First-principles data

r2SCAN+rVV10 run on N/Ru(0001) with 7.9 N atoms nm⁻² adsorbed on the originally clean surface, surface area of 0.76 nm² per cell (remark: from a provisional projection) finished: mean N-Ru ICOHP (added N bonded to 3 Ru, in an hcp hollow) = -4.98 eV, mean N-Ru bond order ICOBI (added N bonded to 3 Ru, in an hcp hollow) = 0.75